DFT results

| compound | system | functional | remark | result |
|---|---|---|---|---|
| (101)-oriented alpha-cristobalite SiO2 with a silanol number of 4.9 OH/nm2 (all single silanols) | reaction O-SnBr3* + H2O → O-SnBr2(OH)* + HBr (co-reactant's ligand exchange; following O-H* + SnBr4 → O-SnBr3* + HBr; the grafted Sn is bonded to one O of the surface), computational cell spanning 1.63 nm^2 | r2SCAN+rVV10 | not checked against measurements | adsorption energy before reaction (negative if bound) -1.04 eV; reaction energy (from the separated reactants to the separated products) 0.52 eV; reaction energy (from the separated reactants to the adsorbed products, before desorption) 0.05 eV; desorption energy of the gaseous product 0.47 eV |
| otherwise hydrogen-covered germanium (001)-(2×1) surface | reaction PCl3(g) → PCl2* + Cl* (dissociative adsorption) at the two atoms of one dimer (bare Ge and bare Ge), 2.56 nm² simulation cell | rev-vdW-DF2//r2SCAN+rVV10 | not checked against measurements | adsorption energy before reaction (negative if bound) -0.70 eV; reaction energy (from the separated reactants to the product) -1.95 eV |
| Si(111) with every top Si atom bearing a single Br | etch step (*Si)3SiBr + Cl(g) → Si-Cl-Si, with the radical bridging the two atoms whose bond has parted (Cl• breaking the Si-Si back bond), in-plane supercell area: 1.15 nm2 | r2SCAN+rVV10 | not checked against measurements; the gas has taken charge in one state, which semilocal DFT tends to put too low; without the halogen atom's spin-orbit coupling | adsorption energy before reaction (negative if bound) -0.49 eV |